Simulation summary

AlPO4-31 (R-3) / hybrid DFT (HSE06) / theoretical smallest direct band-gap energy E_g,dir: 7.61 eV / bandgap calculated with spin–orbit coupling (SOC): 7.57 eV; vs experimental value: AlPO4 (phase not stated): optical gap = 8.1 eV
intermetallic Ta3WMn2 (P4/mmm) / DFT (r2SCAN) / bandgap calculated with spin–orbit coupling (SOC): 0.00 eV
yttrium hafnium arsenide (Y4HfAs5) (I4/m) / DFT (r2SCAN) / ratio of absorption cross-section to particle volume for a small sphere suspended in water at wavelengths of 400 to 700 nm: 11 μm²/μm³ / ratio of absorption cross-section to particle volume for a small sphere suspended in water at wavelengths of 700 to 1350 nm: 6.3 μm²/μm³
europium hafnium fluoride (EuHfF7) (P2_1) / DFT (r2SCAN) / F 2p electron count per atom (filled states): 5.5 / mean energy of the filled fluorine 2p states measured from the valence band edge: -2.65 eV
intermetallic BaRhAl (Pnma) / DFT (r2SCAN) / ε_2^inter(0.5 eV): 50 / ε_2^inter(0.75 eV): 38 / ε_2^inter(1 eV): 28 / ε_2^inter(1.25 eV): 26 / ε_2^inter(1.5 eV): 17 / ε_2^inter(2 eV): 17
RbMn(PO4)2 (P-1) / r²SCAN+U / average electron effective mass: 3.00 m₀
titanium niobium germanide (TiNbGe) (P4/nmm) / DFT (r2SCAN) / real part of the dielectric function at 633 nm: 2.2 / imaginary relative permittivity (2nk) at 633 nm: 20
lanthanum cobalt copper germanide (La2CoCuGe4) (Amm2) / DFT (r2SCAN) / logarithmic derivative of the magnetic moment with respect to volume: 6.19 / bulk modulus −V(∂P/∂V): 89.8 GPa
C7H8BNO2 (P2_12_12_1) / r²SCAN+rVV10 / bulk modulus B_0: 17 GPa
C14H18I2N2P2 (P21) / r²SCAN+SOC / magnitude of the valence-band spin splitting: 0.00 meV / spin-splitting coefficient α_VB: 0.09 eV Å / conduction band spin-splitting energy: 14 meV / conduction-band spin-splitting coefficient α: 0.07 eV Å
Sc5Ir6Sn (Immm) / DFT (r2SCAN) / PDOS(E_F) of scandium 3d orbitals per eV per atom of Sc: 0.12 / PDOS(E_F) of iridium 5d orbitals per eV per atom of Ir: 0.42 / PDOS(E_F) of tin 5s orbitals per eV per atom of Sn: 0.042 / PDOS(E_F) of tin 5p orbitals per eV per atom of Sn: 0.17
intermetallic NbWMoCr (F-43m) / DFT (r2SCAN) / g(E_F): 0.58 per eV per atom